First-principles data

formula; space group; case; functional; remark; result
wurtzite AlN; P63mc; Ge on N's site, charge +1, spin 1, about Cs symmetry, nucleus: Al with 4 N at 1.86 to 2.28 Å and 1 Ge at 2.42 Å, 2.42 Å from the atom with the most spin; HSE06; -; "aluminum-27 nuclear quadrupole coupling eQV_zz/h 15.7 MHz; nuclear quadrupole coupling asymmetry η 0.10; atomic spin population (Voronoi partitioning) 0.109 electrons; local s-channel spin population (PAW-sphere projection) -0.001 electrons; local p-channel spin population (PAW-sphere projection) 0.025 electrons; N_d↑ − N_d↓ in the atom's PAW sphere 0.020 electrons"
CCHCHCHC* → CHCHCHC* + C* on N-precovered Rh(111) (4.0 N/nm²); -; cell cross-section 1.01 nm^2; harmonic transition-state theory on r²SCAN+rVV10//rev-vdW-DF2; "the same calculation in rev-vdW-DF2 missed its lab check on clean surfaces' barriers; the layer rearranges into a higher form than its reference, and a lower one may exist; the slab's lower magnetic state isn't used"; log10 of the backward rate constant in site⁻¹ s⁻¹ at 300 °C and unit coverages 4.9
hexagonal V4Al23; #194; -; r²SCAN+rVV10//rev-vdW-DF2; not checked against measurements; "formation free energy at 200 °C including harmonic vibrational contributions -0.158 eV atom⁻¹; formation free energy at 300 °C including harmonic vibrational contributions -0.154 eV atom⁻¹; formation free energy at 400 °C including harmonic vibrational contributions -0.150 eV atom⁻¹"
aqueous-phase reaction of HF2⁻ with Si(SiH3)2(OH)-SiH3 (Si cluster model) that breaks the Si-Si bond; -; 1 further explicit water, etchant at 1 mol/L, associative path; LC-ωPBE-D3(BJ)/SMD//B3LYP-D4; "this method missed its lab check; no saddle was found, so a constrained structure stands in for it; with so few waters the separated reactants lie too high, so the etchant seems too reactive"; Gibbs free energy ΔG at 25 °C of the second transition state, in which the Si–Si bond breaks, referenced to infinitely separated reactants 98.9 kJ mol⁻¹
clean (001) face of TiSi2 in the C54 structure; -; C atom (bonded to H and 2 C) of intact adsorbed hexafluoroacetylacetone (enol), surface concentration Γ = 0.64 nm⁻²; PBEsol ΔSCF on r²SCAN+rVV10 geometries; "not checked against measurements; the thin slab distorts; the surface is metastable, as it has a lower form"; core-level C 1s binding-energy shift (relative to C bonded to H and 2 C in gaseous Hhfac, after adding the adsorbate-free surface's work function) -3.28 eV
Al(111) with subsurface interstitial B; -; 2.0 B/nm², most stable site at depth ≤ 2.15 Å; rev-vdW-DF2; -; "B height above the topmost atoms of the clean surface -1.17 Å; shortest d(B–Al) 2.15 Å; Bader charge on B -3.23 e"
amorphous In-Ga-Zn oxide (In:Ga:Zn = 4:2:3); -; "O atom (bonded to 2 In, 1 Ga and 1 Zn; 2.78 Å from the defect) at interstitial H (charge -1; as a hydroxyl; nearest metals Zn at 2.5 Å, In at 2.7 Å, In at 2.7 Å, In at 2.9 Å and Ga at 3.1 Å)"; LAK on r²SCAN geometries; "such values missed their lab check; a learned potential made the glass; it may ionize in a larger cell; metals trap two of the electrons, and in HSE06 such forms are almost never as stable as charge +1"; electric quadrupole coupling constant C_Q of the O-17 nucleus -2.96 MHz
Au4 cluster on Mo(110); -; most favorable lying-down configuration; r²SCAN+rVV10; -; "shortest Au-Au bond length in the cluster 2.84 Å; d_min(Mo_surf) 2.66 Å; total Bader charge of the cluster -2.01 e; Hirshfeld-partitioned net spin moment on the supported cluster 0.0 μB; adhesion energy relative to the free cluster frozen in its supported geometry (positive = bound) 11.41 eV"
amorphous InGaZnO4 (a-InGaZnO4); -; "Ga atom (bonded to 4 O; 2.64 Å from the defect) at interstitial H (charge -1; as H on metal; nearest metals Ga at 1.6 Å, Ga at 2.6 Å, In at 2.7 Å, Zn at 2.9 Å and Ga at 3.0 Å)"; r2SCAN; "such values missed their lab check; a learned potential made the glass; usually not the lowest form at this charge; the sign means little, as η is near 1"; "⁷¹Ga quadrupole coupling constant (C_Q) -18.7 MHz; asymmetry parameter of the nuclear quadrupole interaction 0.92"
amorphous In-Ga oxide (In:Ga = 1:5); -; "In atom (neighbours O at 2.13, 2.13, 2.18, 2.20, 2.21 and 2.64 Å; nearest metal Ga at 3.04 Å), defect-free, quenched sample 2"; LAK ΔSCF on r²SCAN geometries; "not checked against measurements; a learned potential made the glass"; In 3d binding energy relative to the average for indium in the defect-free film 0.39 eV
NiAl(110) (clean surface); -; Si atom (bonded to 2 N and 2 C) of intact adsorbed SiMe2(NMe2)2, surface concentration Γ = 1.08 nm⁻²; RPBE ΔSCF on r²SCAN+rVV10 geometries; "its lab check passed, but had no case like this; the hole is probably overscreened in this small cell"; BE(Si 2p3/2) relative to the Fermi edge with single-line experimental calibration 102.20 eV
CH2CHCHC on tetragonal WSi2(112) with Si termination; -; -; rev-vdW-DF2; the surface itself rearranges; "nearest-neighbour C_ads–Si_surf distance 1.88 Å; nearest-neighbour C_ads–W_surf distance 2.24 Å; max. C-C bond length (adsorbate) 1.51 Å; max. C-H bond length (adsorbate) 1.11 Å"
m-hafnium oxide; -; Rh(i) center, μ_tot(q = +3) = 0 μB, μ_tot(q = +2) = 1 μB; r2SCAN; -; "configuration coordinate displacement ΔQ for the +3/+2 transition 3.92 amu^½ Å; largest atomic displacement between the +3 and +2 charge states 0.46 Å"
H at the (21-31) twin boundary in hcp Ru; -; substituting for Ru 0.6 Å from the boundary plane, one solute atom per 0.93 nm²; r2SCAN; "this method missed its lab check; the solute relaxes over 1 Å off that site"; impurity segregation energy, bulk Ru interstitial site as zero (negative = exothermic segregation) 0.89 eV
gaseous MoClBr4; -; name: tetrabromochloromolybdenum; ωB97M-V//ωB97X-D3(BJ); a ground state's spin is unsure; cation energy change on optimisation from the neutral molecule's geometry -0.12 eV
tetragonal P42/nmc phase of ZrO2 with Gd (12.5% of cation sites) and Ce (6.25% of cation sites), charge-balanced by vacancies on 3.12% of the O sublattice; -; σ = 0, single SQS configuration, Zr26Gd4Ce2O62; LDA; the same calculation in r2SCAN+rVV10 missed its lab check; energy relative to the monoclinic phase -67.0 meV per formula unit
Σ25 (430)[001] symmetric tilt grain boundary in diamond-cubic Si; -; -; PBEsol; "from thin grains and few k-points, so it can be tenths of an eV off; may depend on the cell's size"; "highest occupied level minus bulk valence band maximum 0.11 eV; lowest empty level relative to the bulk CBM 0.08 eV"
amorphous SiO2 with 4.1 OH per nm²; -; "reaction O-[C3H9Si]* + MoOF4 → O-MoOF3* + [C3H9Si]F at a full inhibitor layer of (dimethylamino)trimethylsilane (bound by SiMe3(NMe2) + H* → SiC3H9* + C2H7N; 2.8 per nm²), 1.45 nm² cell"; ωB97M-V//r²SCAN+rVV10; "not checked against measurements; one patch of a glass that a learned potential made; the separated products may be too high; the slab has a lower form"; reaction energy from the separated reactants to the separated products 0.07 eV
erbium-doped wurtzite GaN (8.33% of cation sites); -; cell and ions relaxed to zero stress, one Ga44Er4N48 SQS cell, single ferroelectric domain; LDA; not checked against measurements; "piezoelectric tensor element e33 1.11 C/m2; piezoelectric tensor element e31 -0.52 C/m2; piezoelectric tensor element e15 -0.32 C/m2; e31,f -0.89 C/m2"
CH2Br + Br⁻ channel of DEA to gaseous CH2Br2; -; -; ωB97M-V//ωB97X-D3(BJ); not checked against measurements; 0 K thermochemical threshold energy -0.54 eV
sinoite (disilicon dinitride oxide); -; V(Si) center, M_tot = 1 μ_B at q = -1, M_tot = 0 μ_B at q = -2, metastable state at q = -1; r2SCAN; "one charge is never the lowest (negative U); such barriers missed their lab check, and real ones can be far lower"; "E_b,n (classical, CC diagram, q = -1 before capture) 1.97 eV; E_b (Marcus), hole capture, q = -2 0.18 eV"
asymmetric 48.9° grain boundary (1 -4 0)/(-10 -2 7) (Σ51) in bcc Ta; -; -; PBEsol with spin–orbit coupling + Landauer transport; "the same calculation in r2SCAN missed its lab check; a lower structure may exist; may depend on the cell's size; a form of nearly equal energy has another resistance"; "areal resistance 1.06 fΩ m²; average electron reflection coefficient, incident from the (1 -4 0) grain 65.8 %; average electron reflection coefficient, incident from the (-10 -2 7) grain 65.0 %; ballistic Landauer conductance per unit area 0.6153 ×10¹⁵ S/m²"
aqueous-phase scission of the silicon–nitrogen bond in Si(NH2)3-NHCH3 (a molecular model for SiCN) by H3PO4; -; 3 additional explicit water molecules, 1 M etchant, associative mechanism; ωB97M-V/SMD//B3LYP-D4; "this method missed its lab check; probably overstates the barrier, as another protonated group would leave first; ωB97M-V's Si-N barriers are far below those from measured etch rates"; "ΔG‡(25 °C, largest rise from reactants or any earlier minimum) 46.2 kJ mol⁻¹; log10(k_Eyring/s⁻¹) per bond at 25 °C with 1 mol/L etchant 4.7"
gas-phase reaction SiCl(OH)3 → SiCl(OH)2 + OH; -; -; a collision-limit estimate on ωB97M-V//PBE0-D3(BJ); not checked against measurements; "upper limit of log10 k∞ (k∞ in s⁻¹) at 200 °C -43.8; upper limit of log10 k∞ (k∞ in s⁻¹) at 300 °C -33.0; upper limit of log10 k∞ (k∞ in s⁻¹) at 400 °C -25.4"